First-principles data

HSE06-D3(BJ)//r2SCAN+rVV10 with a CCSD(T) cluster correction predicts that the etch step (*Si)GeHF2 + HCl(g) → *SiH + GeHClF2(g) (HCl breaking the last Ge-Si back bond) on Si(111) surface with each topmost Si atom bonded to one H atom (1.15 nm² cell) (remark: r2SCAN+rVV10 missed its lab check on barriers) has an energy barrier from the adsorbed reactants to the transition state of 2.07 eV, a TS energy relative to isolated reactants of 1.82 eV and a backward activation energy E_a,b (adsorbed products as reference) of 2.16 eV.
ωB97M-V//r2SCAN+rVV10 predicts that the etch step (*O)3Si(OH) + HCl(g) → (*O)3SiCl + H2O(g) (HCl replacing OH) on α-cristobalite SiO₂(101) with 4.9 Q3 silanols per nm² (1.63 nm² cell) (remark: r2SCAN+rVV10 missed its lab check on barriers) has an intrinsic activation energy (relative to the adsorbed reactant) of 0.90 eV, a transition state energy with respect to the separated reactants of 0.57 eV, a transition-state energy relative to the adsorbed products of 0.65 eV and a maximum energy climb along the path through desorption, from any state to a later one of 0.90 eV.
RPBE//r2SCAN+rVV10 predicts that the reaction SiPh(OMe)3 → C9H13O3Si* + H* (by C-H scission; SiPh(OMe)3 = trimethoxy(phenyl)silane) on clean (111) surface of copper (1.48 nm² cell) (remark: r2SCAN+rVV10 missed its lab check on barriers) has an E_a from the adsorbed state of 1.10 eV and an E_TS relative to the separated reactants of 2.84 eV.
HSE06-D3(BJ)//r2SCAN+rVV10 predicts that the reaction BuSH → SBu* + H* (by S-H scission, opening one of the surface's Si-N bonds; BuSH = butanethiol) on OH- and NH-terminated β-Si₃N₄(0001) (6.0 OH/nm², 6.0 NH/nm²) (1.50 nm² cell) (remark: r2SCAN+rVV10 missed its lab check on barriers; a higher saddle may lie on the way; a lower path may exist; the slab has a lower form) has an E_a from the adsorbed state of 2.47 eV and an E_TS relative to the separated reactants of 1.82 eV.
HSE06-D3(BJ)//r2SCAN+rVV10 gives the ligand transfer F* + Si(CH3)4 → CH3* + SiF(CH3)3, which hands CH3 to a top Al atom (originally bonded to 4 F and 2 O) on AlOF (amorphous) (1.39 nm² cell) (remark: r2SCAN+rVV10 missed its lab check on barriers; one site of one small amorphous model; the starting site has a lower form) an intrinsic activation energy (relative to the adsorbed reactant) of 2.11 eV, a transition state energy with respect to the separated reactants of 1.42 eV, a transition-state energy relative to the adsorbed products of 1.01 eV and a maximum energy climb along the path through desorption, from any state to a later one of 2.11 eV.
ωB97M-V//r2SCAN+rVV10 predicts that the reaction SiH4(g) + H* → SiH3* + H2(g) (exchange with a surface group; the molecule's H atom bonds to the surface group's H atom, and the rest of the molecule stays on the surface) at a surface N atom on AlN(0001̄) surface with hydrogen adatoms (H on three top atoms in four, 1.00 nm² cell) (remark: not checked against measurements) has an activation barrier from the adsorbed state of 0.96 eV, an E_TS relative to separated reactants of 0.53 eV, an energy barrier of the reverse surface reaction, from adsorbed products of 0.98 eV and an overall barrier height, largest energy difference between any state and a later, higher one, counting desorption of 0.96 eV.
r2SCAN+rVV10 gives the ligand transfer F* + Si(CH3)4 → CH3* + SiF(CH3)3, which hands CH3 to a top Ti atom (originally bonded to 4 O and 2 F) on anatase TiO₂(101) fluorinated to 10.3 F per nm² (1.16 nm² cell) (remark: this method missed its lab check on barriers) an intrinsic activation energy (relative to the adsorbed reactant) of 1.99 eV, a transition state energy with respect to the separated reactants of 1.63 eV, a transition-state energy relative to the adsorbed products of 1.70 eV and a maximum energy climb along the path through desorption, from any state to a later one of 1.99 eV.
optB88-vdW//r2SCAN+rVV10 gives the reaction C5H13O2Si* + H* → C3H8 + C2H6O2Si* at a full inhibitor layer of trimethoxy(propyl)silane (bound by Si(nPr)(OMe)3 + H* → SiC5H13O2* + CH4O; 1.8 per nm²) on TiN(111), with a full layer of O in the places of the next N, and H on one O in three (1.62 nm² cell) (remark: r2SCAN+rVV10 missed its lab check on layers' densities and losses; a higher saddle may lie on the way) an activation energy E_a of 1.89 eV.
HSE06-D3(BJ)//r2SCAN+rVV10 gives the reaction B(C2H5)3(g) → B(C2H5)2* + C2H5* (dissociative adsorption; B(C2H5)2 goes to the N atom and C2H5 to the In atom) at two bonded surface atoms (bare In and bare N) on clean (101̄0) surface of InN (1.61 nm² cell) (remark: r2SCAN+rVV10 missed its lab check on barriers) an activation barrier from the adsorbed state of 0.26 eV, an E_TS relative to separated reactants of -1.75 eV and a reverse reaction barrier of 1.35 eV.
ωB97M-V//r2SCAN+rVV10 gives the reaction O-H* + PCl3 → O-PCl2* + HCl on a-Al₂O₃ with an OH site density of 7.2 sites/nm² (1.11 nm² cell) (remark: r2SCAN+rVV10 missed its lab check on barriers; a lower path may exist; includes a surface proton's move; one patch of a glass that a learned potential made; other bonds change too; the slab has a lower form) an E_a from the adsorbed state of 0.89 eV.
RPBE//r2SCAN+rVV10 gives the reaction CH3* → CH2* + H* (decomposition of an adsorbed fragment; the group's H moves to a surface C atom that is bonded to its site) at two bonded surface atoms (Si-CH3 and bare C) on otherwise H-covered 4H-SiC(11-20) (1.07 nm² cell) (remark: r2SCAN+rVV10 missed its lab check on barriers) a barrier height of 1.86 eV and a reverse reaction barrier of 1.75 eV.
r2SCAN+rVV10 gives the reaction Ti(NMe2)4 → Ti(NMe2)3* + NMe2* (dissociative adsorption) on bare W(110) (1.13 nm² cell) (remark: this method missed its lab check on barriers) an activation barrier from the adsorbed state of 0.54 eV, an E_TS relative to separated reactants of -3.30 eV and a reverse reaction barrier of 0.22 eV.
ωB97M-V//r2SCAN+rVV10 with a CCSD(T) cluster correction predicts that the reaction Si2H5* → SiH* + SiH4(g) (elimination from an adsorbed fragment; the group's SiH3 leaves with one of its own H atoms) at the two atoms of one dimer (Ge-Si2H5 and Ge-H) on otherwise H-saturated Si(001)(2×1) (2.36 nm² cell) (remark: not checked against measurements) has an activation barrier from the start of the path of 1.98 eV, a ΔE‡_rev (referenced to an intermediate) of 0.06 eV and an overall barrier height, largest energy difference between any state and a later, higher one, counting desorption of 2.11 eV.
r2SCAN+rVV10 gives the reaction SiH4(g) + Cl* → H* + SiH3Cl(g) (exchange with a surface group; the two bonds swap partners) at a surface Ge atom on (2×1) phase of Cl-covered Ge(001) (2.56 nm² cell) (remark: not checked against measurements) an activation barrier from the adsorbed state of 1.23 eV, an E_TS relative to separated reactants of 1.11 eV, an energy barrier of the reverse surface reaction, from adsorbed products of 1.49 eV and an overall barrier height, largest energy difference between any state and a later, higher one, counting desorption of 1.23 eV.
r2SCAN on r2SCAN+rVV10 geometries gives the reaction Si-Si + H2 → Si-H + H-Si of one molecule with one Si-Si bond in a-SiC:H with 42 at.% H (modeled as Si₄₀C₄₄H₆₀) (at one 2.41 Å bond picked as typical, with the attacked Si bonded to 3 C and 1 Si, and the leaving Si to 3 C and 1 Si at angles of 100°, 104° and 118° to the bond) (remark: barely checked against measurements; the glass is a bond-switching model; other bonds change too; probably about 0.2 eV too low, to judge by coupled cluster on molecules; the highest of 4 saddles; the molecule is no longer intact at the start; the search may have missed a lower form) an E_TS − E(lowest state of the molecule beside the bond) of 2.19 eV.
r2SCAN+rVV10 predicts that the reaction Mo(CO)6 → Mo(CO)5* + CO on W native oxide, modeled as a-WO₃ with 4.1 OH/nm² (1.46 nm² cell) (remark: this method missed its lab check on barriers; an approximate top, which may be no true saddle; one patch of a glass that a learned potential made) has an E_a from the adsorbed state of 1.22 eV and an E_TS relative to the separated reactants of 0.59 eV.
rev-vdW-DF2//r2SCAN+rVV10 gives the reaction Hf(NMe2)4 → C8H23HfN4* + H* (by C-H scission; Hf(NMe2)4 = tetrakis(dimethylamido)hafnium) at a full inhibitor layer of CF3COOH (bound by CF3COOH → C2O2F3* + ½ H2; 6.3 per nm²), less one molecule per cell, on clean (0001) surface of ruthenium (1.57 nm² cell) (remark: not checked against measurements; the adsorbed precursor is ionized, so this holds only at about one per cell) an E_a from the adsorbed state of 1.40 eV.
RPBE//r2SCAN+rVV10 predicts that the reaction Al(CH3)3(g) → Al(CH3)2* + CH3* (dissociative adsorption; Al(CH3)2 goes to the Ga atom and CH3 to the As atom) at two top atoms that surface each other across a trough (bare Ga and bare As) on clean (110) surface of GaAs (1.35 nm² cell) (remark: r2SCAN+rVV10 missed its lab check on barriers) has an activation barrier from the adsorbed state of 2.04 eV, an E_TS relative to separated reactants of 2.04 eV and a reverse reaction barrier of 1.08 eV.
HSE06-D3(BJ)//r2SCAN+rVV10 gives the reaction O-H* + Hf(MeCp)2Me2 → O-Hf(MeCp)Me2* + MeCpH (Hf(MeCp)2Me2 = dimethylbis(methylcyclopentadienyl)hafnium) at a full inhibitor layer of bis(dimethylamino)dimethylsilane (bound by SiMe2(NMe2)2 + H* → SiC4H12N* + C2H7N; 1.7 per nm²) on amorphous HfO2 with 6.7 OH per nm² (1.19 nm² cell) (remark: not checked against measurements; a higher saddle may lie on the way; a surface atom is drawn up, over an unknown barrier; an unconfirmed saddle; crowded by its periodic images; one patch of a glass that a learned potential made) an E_a from the adsorbed state of 3.40 eV.